{"formula": "NbAs (niobium arsenide)", "sg": "I41md", "case": "freestanding 1.65-nm-diameter nanowire oriented along the [100] direction, 42 atoms per repeat, as Nb21As21, 300 K, current along the wire", "xc": "PBEsol on rescaled r2SCAN geometries", "remark": "not checked against measurements; partly reconstructed from the ideal cut; its moments gain little, and may vanish with more k-points", "ballistic conductance for a Fermi level shift of -0.2 eV [G₀]": 6.82, "ballistic conductance for a Fermi level shift of -0.1 eV [G₀]": 6.70, "ballistic conductance for a Fermi level shift of +0.1 eV [G₀]": 5.94, "ballistic conductance for a Fermi level shift of +0.2 eV [G₀]": 5.59}
{"formula": "ZrSi2 (zirconium disilicide)", "sg": "Cmcm", "case": "freestanding 1.56-nm-diameter nanowire oriented along the [001] direction, 42 atoms per repeat, as Zr14Si28, 300 K, current along the wire", "xc": "PBEsol + non-self-consistent spin-orbit coupling on rescaled r2SCAN geometries", "remark": "not checked against measurements; partly reconstructed from the ideal cut", "ballistic conductance [G₀]": 8.09, "ballistic conductance per unit area [×10¹⁵ S/m²]": 0.332, "bulk-normalized ballistic conductance per area": 0.880, "conductivity normalised by its bulk value at the same constant τ": 0.315}
{"formula": "Al3Zr (zirconium trialuminide)", "sg": "I4/mmm", "case": "freestanding 0.47-nm-diameter nanowire oriented along the [100] direction, D023 structure, 4 atoms per repeat, as Al3Zr, 300 K, current along the wire", "xc": "PBEsol + non-self-consistent spin-orbit coupling on rescaled r2SCAN geometries", "remark": "not checked against measurements; functionals differ widely on its moments", "ballistic conductance for a Fermi level shift of -0.2 eV [G₀]": 3.91, "ballistic conductance for a Fermi level shift of -0.1 eV [G₀]": 3.12, "ballistic conductance for a Fermi level shift of +0.1 eV [G₀]": 2.64, "ballistic conductance for a Fermi level shift of +0.2 eV [G₀]": 1.82}
{"formula": "OsAl", "sg": "Pm-3m", "case": "free-standing 0.8 nm diameter [110] nanowire, 16 atoms per repeat, as Al8Os8, 300 K, current along the wire", "xc": "RPBE on rescaled r2SCAN geometries", "remark": "not checked against measurements; partly reconstructed from the ideal cut; functionals differ widely on its moments; its moments gain little, and may vanish with more k-points", "ballistic conductance for a Fermi level shift of -0.2 eV [G₀]": 5.05, "ballistic conductance for a Fermi level shift of -0.1 eV [G₀]": 4.94, "ballistic conductance for a Fermi level shift of +0.1 eV [G₀]": 4.88, "ballistic conductance for a Fermi level shift of +0.2 eV [G₀]": 3.67}
{"formula": "OsSi (osmium monosilicide)", "sg": "Pm-3m", "case": "freestanding 0.79-nm-diameter nanowire oriented along the [110] direction, 16 atoms per repeat, as Os8Si8, 300 K, current along the wire", "xc": "RPBE on rescaled r2SCAN geometries", "remark": "not checked against measurements", "ballistic conductance for a Fermi level shift of -0.2 eV [G₀]": 7.24, "ballistic conductance for a Fermi level shift of -0.1 eV [G₀]": 6.51, "ballistic conductance for a Fermi level shift of +0.1 eV [G₀]": 5.44, "ballistic conductance for a Fermi level shift of +0.2 eV [G₀]": 5.66}
{"formula": "Re", "sg": "P63/mmc", "case": "free-standing 1.25 nm diameter [0001] nanowire, 37 atoms per repeat, 300 K, current along the wire", "xc": "RPBE on rescaled r2SCAN geometries", "remark": "not checked against measurements", "ballistic conductance for a Fermi level shift of -0.2 eV [G₀]": 13.0, "ballistic conductance for a Fermi level shift of -0.1 eV [G₀]": 14.2, "ballistic conductance for a Fermi level shift of +0.1 eV [G₀]": 9.95, "ballistic conductance for a Fermi level shift of +0.2 eV [G₀]": 11.6}
{"formula": "Al3Hf", "sg": "I4/mmm", "case": "free-standing 1.05 nm diameter [100] nanowire, D022 structure, 20 atoms per repeat, as Al15Hf5, 300 K, current along the wire", "xc": "PBEsol on rescaled r2SCAN geometries", "remark": "not checked against measurements; partly reconstructed from the ideal cut", "ballistic conductance for a Fermi level shift of -0.2 eV [G₀]": 5.81, "ballistic conductance for a Fermi level shift of -0.1 eV [G₀]": 6.12, "ballistic conductance for a Fermi level shift of +0.1 eV [G₀]": 6.48, "ballistic conductance for a Fermi level shift of +0.2 eV [G₀]": 6.45}
{"formula": "Mo-Al compound Mo3Al", "sg": "Pm-3n", "case": "freestanding 0.74-nm-diameter nanowire oriented along the [111] direction, 24 atoms per repeat, as Al6Mo18, 300 K, current along the wire", "xc": "r²SCAN", "remark": "not checked against measurements; magnetic here, unlike the bulk, perhaps spuriously; functionals differ widely on its moments; another spin state competes; another spin state is nearly tied, and may conduct very differently", "ballistic conductance for a Fermi level shift of -0.2 eV [G₀]": 2.76, "ballistic conductance for a Fermi level shift of -0.1 eV [G₀]": 3.22, "ballistic conductance for a Fermi level shift of +0.1 eV [G₀]": 3.63, "ballistic conductance for a Fermi level shift of +0.2 eV [G₀]": 3.29}
{"formula": "NbSi2 (niobium disilicide)", "sg": "P6222", "case": "freestanding 1.18-nm-diameter nanowire oriented along the [2-1-10] direction, 36 atoms per repeat, as Nb12Si24, 300 K, current along the wire", "xc": "r²SCAN", "remark": "not checked against measurements; partly reconstructed from the ideal cut; magnetic here, unlike the bulk, perhaps spuriously; functionals differ widely on its moments; its moments gain little, and may vanish with more k-points", "ballistic conductance [G₀]": 2.27, "ballistic conductance per unit area [×10¹⁵ S/m²]": 0.160, "bulk-normalized ballistic conductance per area": 0.447, "conductivity normalised by its bulk value at the same constant τ": 0.207, "majority-spin fraction of the ballistic conductance [%]": 59}
{"formula": "Pd-Al compound Pd2Al3", "sg": "P-3m1", "case": "freestanding 0.76-nm-diameter nanowire oriented along the [2-1-10] direction, 12 atoms per repeat, as Al7Pd5, 300 K, current along the wire", "xc": "PBEsol on rescaled r2SCAN geometries", "remark": "not checked against measurements; partly reconstructed from the ideal cut", "ballistic conductance [G₀]": 3.40, "ballistic conductance per unit area [×10¹⁵ S/m²]": 0.586, "bulk-normalized ballistic conductance per area": 1.05, "conductivity normalised by its bulk value at the same constant τ": 0.623}
{"formula": "Pt2Si", "sg": "I4/mmm", "case": "free-standing 0.8 nm diameter [110] nanowire, 18 atoms per repeat, as Pt12Si6, 300 K, current along the wire", "xc": "RPBE on rescaled r2SCAN geometries", "remark": "not checked against measurements; very sensitive to the Fermi level", "ballistic conductance for a Fermi level shift of -0.2 eV [G₀]": 2.35, "ballistic conductance for a Fermi level shift of -0.1 eV [G₀]": 1.62, "ballistic conductance for a Fermi level shift of +0.1 eV [G₀]": 1.96, "ballistic conductance for a Fermi level shift of +0.2 eV [G₀]": 2.36}
{"formula": "Cu-Al compound Cu2Al3", "sg": "P-3m1", "case": "freestanding 1.16-nm-diameter nanowire oriented along the [2-1-10] direction, 30 atoms per repeat, as Al18Cu12, 300 K, current along the wire", "xc": "r²SCAN", "remark": "not checked against measurements; magnetic here, unlike the bulk, perhaps spuriously; functionals differ widely on its moments; another spin state competes", "ballistic conductance [G₀]": 7.30, "ballistic conductance per unit area [×10¹⁵ S/m²]": 0.533, "bulk-normalized ballistic conductance per area": 0.974, "conductivity normalised by its bulk value at the same constant τ": 0.627, "majority-spin fraction of the ballistic conductance [%]": 56}